formula, space group, functional, mean energy of a set of vacancies [eV]
ThZrBe2Si2, "P-3m1, trigonal", r²SCAN, 2.66
Co4GaAl3, "Im-3m, cubic", r²SCAN, 1.35
NbMnSi, "P-62m, hexagonal", r²SCAN, 2.18
ScZrBe2Si2, "P-3m1, trigonal", r²SCAN, 2.58
Fe3Co2, "R-3m, rhombohedral", r²SCAN, 2.13
Cu5Si, "P-62m, hexagonal", r²SCAN, 0.82
Ca2YHf3Sb6, C2/m, r²SCAN, 2.11
MgCoSi, P4/nmm, r²SCAN, 1.62
Ti2TaSi2, "P4/mbm, tetragonal", r²SCAN, 3.02
Sc2Pt5Al, Pbam, r²SCAN, 0.68
Co8ZnAl7, "Pm-3m, cubic", r²SCAN, 1.68
ScNbGe, "P4/nmm, tetragonal", r²SCAN, 2.42
Y2Ta3Ge4, "P41212, tetragonal", r²SCAN, 2.40
Nb3GaAl8, "Immm, orthorhombic", GGA-PBEsol, 1.88
NdNiAl, "P-62m, hexagonal", r²SCAN, 1.18
ZrCuSi, "Pnma, orthorhombic", r²SCAN, 2.13